α-As was studied in PBEsol+D3(BJ), where its energy per atom referenced to the Cmce structure equals -58.24 meV atom⁻¹.